Simulation summary

AsGa2Sb (Cm), +1.5% uniaxial strain along [100] by r2SCAN => maximum distance from Sb to its first-shell neighbors 2.660 Å, mean transverse normal strain -0.270 %
BiSbSe2Te (P21/m), at 2 GPa by r2SCAN+D3(BJ) => maximum distance from Sb to its first-shell neighbors 2.755 Å, volumetric strain -5.271 %
Al4As3Sb (Pmm2), at 6 GPa by r2SCAN => maximum distance from Sb to its first-shell neighbors 2.578 Å, volumetric strain -7.077 %
SbNbO4 (Cmc21), -1.6% biaxial strain in the (001) plane by HSE06 => maximum distance from Sb to its first-shell neighbors 2.191 Å, strain along the (001) plane normal 1.795 %
Sb2O5 (Fdd2), -2% biaxial strain in the (001) plane by r2SCAN => maximum distance from Sb to its first-shell neighbors 1.978 Å
Br3CdCl3RbSb (P1), +1.6% uniaxial strain along [100] by r2SCAN => maximum distance from Sb to its first-shell neighbors 2.827 Å, mean transverse normal strain -0.679 %
Au2InSb (Pm), +1.5% uniaxial strain along [010] by r2SCAN => maximum distance from Sb to its first-shell neighbors 2.904 Å, mean transverse normal strain -0.611 %
SbO2At (Cmcm), +2% biaxial strain in the (001) plane by r2SCAN+D3(BJ) => maximum distance from Sb to its first-shell neighbors 2.093 Å, strain along the (001) plane normal -0.978 %